Computed values

| compound | system | theory | remark | log10 of the net rate per site in s⁻¹ at 150 °C, ignoring competing reactions | log10 of the net rate per site in s⁻¹ at 250 °C, ignoring competing reactions | log10 of the net rate per site in s⁻¹ at 350 °C, ignoring competing reactions | log10 of the net rate per site in s⁻¹ at 450 °C, ignoring competing reactions |
|---|---|---|---|---|---|---|---|
| amorphous SiO2 with a methylated surface, used as a model of SiOCH, having 2.8 Si-CH3 and 1.4 OH per square nanometer | reaction O-H* + AlMe2(OiPr) → O-AlMe(OiPr)* + CH4 (AlMe2(OiPr) = isopropoxodimethylaluminium), 1.45 nm² surface unit cell, gas-phase pressure of 10 Pa | transition-state theory on ωB97M-V//r2SCAN+rVV10 | r2SCAN+rVV10 missed its lab check on sticking probabilities; one patch of a glass that a learned potential made; the slab may have a lower form; with estimated vibrations | 1.2 | 0.1 | -0.7 | -1.2 |